Simulation summary

formula  symmetry  method  remark  highest zone-center phonon [cm⁻¹]
hexagonal TiCu  P63/mmc  PBEsol  without LO-TO splitting  252
orthorhombic ScSn2NbO6  Amm2  PBE  without LO-TO splitting  721